Calculated properties

a free-standing (-111) film of 6 cation layers cut from monoclinic (P21/c) Hf0.5Zr0.5O2, Hf and Zr in alternate planes, with 2 H2O taken up on each face, doped with 1 Sr for Hf and 1 O vacancy per 44 Å² cell, dopants in the outermost cation layer at the face with the higher vacuum level before doping by LDA on r2SCAN+rVV10 geometries (remark: not checked against measurements) → E_sol (from rock-salt SrO, releasing m-HfO₂) -0.578 eV per Sr